First-principles data

PBEsol gives Ir on Mo's site at the 1/2⟨111⟩ 71° mixed dislocation in Mo in Im-3m (Burgers vector 1/2⟨111⟩, line along ⟨111⟩, glide plane (110), one defect per 8.1 Å of line) a distance from Ir to its nearest atom (at the core) of 2.49 Å, a Löwdin charge of Ir (at the core) of 0.25 e, a distance of its best site from the core's centre of 1.3 Å and an excess Voronoi volume of its best site in the clean core of -3.4 %.